MgScNO (space group No. 57), under an applied pressure of 6 GPa | HSE06 | largest N–ligand distance in the first coordination shell: 2.173 Å | ΔV/V: -3.650 %
Sn3GeO (space group No. 63) | r2SCAN | formation energy from the elements: -0.08 eV per atom